Calculated properties

We ran DFT-HSE06 on a Si vacancy with added 3 H near the interface of SiO2 on the polar faces of 4H-SiC (in the 4H-SiC, 0.7 Å away from interface 1 with SiO$_2$, Si face (0001)) (remark: one site in one model; a metastable level; the passivant doesn't stay bonded at the defect; the defect moves or rebonds away from this site; includes a wider rearrangement of the stack; its rebonding leaves an atom further out short of a bond; its depth differs with its charge; this method missed its lab check) and found that its transition level above valence band of 4H-SiC (+4/+3) is 1.15 eV.